{"formula": "Cu2Ge3RhSc3", "sg": "Amm2", "xc": "AM05", "remark": "doubtful: it includes the strain energy of another functional's geometry", "ΔEf [eV atom⁻¹]": -0.78}